Simulation summary

Crystal, System, Functional, Remark, q_Bader of the reacting W atom at the transition state [e], q_Bader of the reacting Hf atom at the transition state [e], q_Bader of the reacting Cl atom at the transition state [e]
clean W(110), "reaction HfCl4 → HfCl3* + Cl* at a full inhibitor layer of ethanol (bound by EtOH → C2H5O* + ½ H2; 6.7 per nm²), in-plane cell area 1.48 nm²", r2SCAN+rVV10, "includes a rearrangement of the surface; the inhibitors move aside, over an unknown barrier", 0.33, 2.45, -0.69